Calculated properties

r2SCAN predicts that BiI3-type arsenic triiodide has a mass per unit volume of 4.43 g/cm^3, a decomposition energy (negative if stable) of -65 meV per atom and a cohesive energy of 1.87 eV/atom. Measurements on it find a density of 4.702 g/cm³ (D0_5, trigonal) and a cohesive energy of 1.76 eV per atom (heats of formation).
r2SCAN gives Pt₅Sr₄ in Cmce, no. 64 a mass per unit volume of 9.78 g/cm^3, a cohesive energy of 4.86 eV/atom and a N(EF) of 0.327 per eV per atom.
r2SCAN gives CoMn₂Si₃ in P2₁2₁2₁, no. 19 a mass per unit volume of 6.17 g/cm^3, a decomposition energy (negative if stable) of 47 meV per atom, a cohesive energy of 4.54 eV/atom and a N(EF) of 0.43 per eV per atom.
r2SCAN predicts that RbSc₃In₃NO₂F₂₀ in P1̄, no. 2 has a mass per unit volume of 3.56 g/cm^3 and a cohesive energy of 4.70 eV/atom.